{"formula": "PbSiAs2", "sg": "I-42d", "xc": "DFT-PBEsol", "N(E) within ~0.2 eV of EF [states/eV per atom]": 0.049}
{"formula": "cubic BC3Hf4", "sg": "No. 221", "xc": "DFT (LDA)", "N(E) within ~0.2 eV of EF [states/eV per atom]": 0.260}
{"formula": "tetragonal Cu2MgN4W", "sg": "No. 121", "xc": "DFT-r2SCAN", "N(E) within ~0.2 eV of EF [states/eV per atom]": 0.646}
{"formula": "tetragonal NiTa3W2", "sg": "No. 123", "case": "+2.25% [001]/[100] shear strain", "xc": "r2SCAN+SOC", "N(E) within ~0.2 eV of EF [states/eV per atom]": 0.917, "ΔE vs. the undeformed cell [meV per atom]": 1.782, "σ_shear [GPa]": 1.584}
{"formula": "cubic CuLa2Ni", "sg": "No. 225", "xc": "DFT-PBEsol", "N(E) within ~0.2 eV of EF [states/eV per atom]": 0.993, "average Fermi velocity [10⁵ m/s]": 3.688, "E − E(P21/m) [meV per atom]": 78.07}
{"formula": "monoclinic AgV", "sg": "No. 11", "xc": "DFT-r2SCAN", "remark": "doubtful", "N(E) within ~0.2 eV of EF [states/eV per atom]": 0.675, "average Fermi velocity [10⁵ m/s]": 3.759}
{"formula": "tetragonal Co5Si3U", "sg": "No. 123", "case": "(001)-plane biaxial strain: +0.75%", "xc": "PBEsol+SOC", "N(E) within ~0.2 eV of EF [states/eV per atom]": 1.551, "maximum local spin moment [μ_B]": 1.118, "largest single-atom μ_orb (magnitude) [μ_B]": 1.937}
{"formula": "tetragonal Ce2S2Te", "sg": "No. 139", "xc": "DFT (LDA)", "N(E) within ~0.2 eV of EF [states/eV per atom]": 3.612, "spin polarization near EF [%]": 96.67, "maximum local spin moment [μ_B]": 0.909}
{"formula": "NbSnPtTe6", "sg": "R3", "case": "-1% biaxial strain in the (0001) plane", "xc": "HISS", "N(E) within ~0.2 eV of EF [states/eV per atom]": 0.356}
{"formula": "CrAl3", "sg": "I4/mmm", "case": "+2% uniaxial strain along [001], other dimensions held", "xc": "SOGGA11", "remark": "not the ground state", "N(E) within ~0.2 eV of EF [states/eV per atom]": 0.553, "spin polarization near EF [%]": 24.36, "maximum local spin moment [μ_B]": 1.889}
{"formula": "gamma''-NbNi3", "xc": "optB88-vdW", "N(E) within ~0.2 eV of EF [states/eV per atom]": 0.416, "average Fermi velocity [10⁵ m/s]": 4.086}
{"formula": "tetragonal Pt6SbZn", "sg": "No. 123", "case": "(001)-plane biaxial strain: +2.4%", "xc": "LDA (VWN)", "N(E) within ~0.2 eV of EF [states/eV per atom]": 0.585}
{"formula": "trigonal Cu2IrTe6", "sg": "No. 162", "xc": "DFT-PBEsol", "N(E) within ~0.2 eV of EF [states/eV per atom]": 0.585}
{"formula": "trigonal Au2BiInNi", "sg": "No. 156", "case": "in the PdAu2InBi lattice", "xc": "r2SCAN+rVV10", "N(E) within ~0.2 eV of EF [states/eV per atom]": 0.538}
{"formula": "NbIrCo2", "sg": "Amm2", "case": "+2% uniaxial strain along [010], other dimensions held", "xc": "optB88-vdW", "N(E) within ~0.2 eV of EF [states/eV per atom]": 0.859}
{"formula": "Ca6In2O", "sg": "Fm-3m", "case": "+2% biaxial strain in the (110) plane", "xc": "SCAN+rVV10", "N(E) within ~0.2 eV of EF [states/eV per atom]": 0.998}
{"formula": "tetragonal NW2", "sg": "No. 136", "xc": "DFT-HSE06", "N(E) within ~0.2 eV of EF [states/eV per atom]": 0.425}
{"formula": "Nb2WRe5", "sg": "Imm2", "xc": "DFT-PBEsol", "N(E) within ~0.2 eV of EF [states/eV per atom]": 0.833}
{"formula": "orthorhombic Ag2Cu3Sn", "sg": "No. 38", "case": "+1.2% uniaxial strain parallel to [100]", "xc": "DFT-r2SCAN", "N(E) within ~0.2 eV of EF [states/eV per atom]": 0.289, "ΔE vs. the undeformed cell [meV per atom]": 0.524, "σ_uniaxial (tensile > 0) [GPa]": 0.746}
{"formula": "tetragonal Al4Cu5Ga", "sg": "No. 123", "xc": "DFT (LDA)", "remark": "doubtful", "N(E) within ~0.2 eV of EF [states/eV per atom]": 0.241}
{"formula": "tetragonal CoTa5W4", "sg": "No. 123", "xc": "N12", "N(E) within ~0.2 eV of EF [states/eV per atom]": 0.681}
{"formula": "TaCu", "sg": "Pm-3m", "xc": "AM05", "N(E) within ~0.2 eV of EF [states/eV per atom]": 0.466, "average Fermi velocity [10⁵ m/s]": 3.684}
{"formula": "cubic AgPt", "sg": "No. 221", "xc": "DFT-r2SCAN", "N(E) within ~0.2 eV of EF [states/eV per atom]": 1.096, "average Fermi velocity [10⁵ m/s]": 3.265}
{"formula": "trigonal Mo2S2Se4Ti", "sg": "No. 164", "xc": "optPBE-vdW", "N(E) within ~0.2 eV of EF [states/eV per atom]": 0.415}
{"formula": "tetragonal CFeGaSc2", "sg": "No. 123", "xc": "optB86b-vdW", "N(E) within ~0.2 eV of EF [states/eV per atom]": 0.635}
{"formula": "CoCu", "sg": "P-6m2", "case": "at 2 GPa", "xc": "DFT-PBEsol", "N(E) within ~0.2 eV of EF [states/eV per atom]": 1.061, "average Fermi velocity [10⁵ m/s]": 3.006, "spin polarization near EF [%]": -67.28, "maximum local spin moment [μ_B]": 1.524, "H − H(P3m1) [meV per atom]": 96.94}
{"formula": "orthorhombic CoFe2Pd", "sg": "No. 65", "xc": "DFT-PBEsol", "N(E) within ~0.2 eV of EF [states/eV per atom]": 0.728, "spin polarization near EF [%]": -57.83, "maximum local spin moment [μ_B]": 2.805}
{"formula": "tetragonal Mn5Ta4Y", "sg": "No. 123", "case": "in the YHf4Mn5 lattice", "xc": "DFT-PBEsol", "N(E) within ~0.2 eV of EF [states/eV per atom]": 0.853, "spin polarization near EF [%]": -52.03, "maximum local spin moment [μ_B]": 0.593}
{"formula": "tetragonal Al3Mo2", "sg": "No. 139", "xc": "OFR2", "N(E) within ~0.2 eV of EF [states/eV per atom]": 0.511}
{"formula": "monoclinic Ge3Pt4Si", "sg": "No. 6", "xc": "DFT (LDA)", "N(E) within ~0.2 eV of EF [states/eV per atom]": 0.255}
{"formula": "monoclinic AsSc4SnTe2", "sg": "No. 10", "xc": "r2SCAN+rVV10", "N(E) within ~0.2 eV of EF [states/eV per atom]": 0.344}
{"formula": "tetragonal AgAuMg", "sg": "No. 107", "xc": "PBEsol+U", "N(E) within ~0.2 eV of EF [states/eV per atom]": 0.297, "average Fermi velocity [10⁵ m/s]": 11.66}